DFT results

When Ta$_{3}$Nb$_{3}$Pt$_{2}$ (space group R32, #155) is calculated with DFT-PBEsol, the C33 is 325.5 GPa, the C44 is 125.1 GPa, the ν$_{H}$ is 0.316, the longitudinal acoustic velocity (polycrystalline average) is 4.936 km s⁻¹, the polycrystalline transverse sound velocity is 2.559 km s⁻¹ and the θ$_{D}$ from the mean sound velocity is 332.2 K.
We ran DFT-r2SCAN on 9R-BaGeO$_{3}$ and found that its C33 is 328.4 GPa, its C44 is 53.88 GPa, its ν$_{H}$ is 0.256, its longitudinal acoustic velocity (polycrystalline average) is 5.886 km s⁻¹, its polycrystalline transverse sound velocity is 3.370 km s⁻¹ and its θ$_{D}$ from the mean sound velocity is 472.9 K.
We ran DFT-PBEsol on Sc4Au3Ge (space group R-3m) and found that its C33 is 148.2 GPa, its C44 is 3.57 GPa and its ν$_{H}$ is 0.440.
When V$_{3}$Cu$_{2}$ (space group I4/mmm, #139) is calculated with DFT-PBEsol, the C33 is 303.4 GPa, the C44 is 67.49 GPa, the ν$_{H}$ is 0.329, the longitudinal acoustic velocity (polycrystalline average) is 6.190 km s⁻¹, the polycrystalline transverse sound velocity is 3.122 km s⁻¹ and the θ$_{D}$ from the mean sound velocity is 451.1 K.
When Rb2TcCl2Br4 (space group I4/mmm) is calculated with DFT-PBEsol, the C33 is 20.50 GPa, the C44 is 8.93 GPa, the ν$_{H}$ is 0.297, the longitudinal acoustic velocity (polycrystalline average) is 2.404 km s⁻¹, the polycrystalline transverse sound velocity is 1.292 km s⁻¹ and the θ$_{D}$ from the mean sound velocity is 140.1 K.
We ran DFT-PBEsol on Ca$_{5}$Ga (space group P4/mmm, #123) and found that its C33 is 28.81 GPa, its C44 is 19.16 GPa, its ν$_{H}$ is 0.249, its longitudinal acoustic velocity (polycrystalline average) is 4.361 km s⁻¹, its polycrystalline transverse sound velocity is 2.520 km s⁻¹ and its θ$_{D}$ from the mean sound velocity is 255.4 K.
We ran DFT-PBEsol on Sc$_{2}$AsO (space group R-3m, #166) and found that its C33 is 212.8 GPa, its C44 is 96.32 GPa and its ν$_{H}$ is 0.271.
We ran DFT-PBEsol on RbAgF$_{2}$ (space group R-3m, #166) and found that its C33 is 59.22 GPa, its C44 is 2.19 GPa, its ν$_{H}$ is 0.411, its longitudinal acoustic velocity (polycrystalline average) is 2.395 km s⁻¹, its polycrystalline transverse sound velocity is 0.929 km s⁻¹ and its θ$_{D}$ from the mean sound velocity is 107.5 K.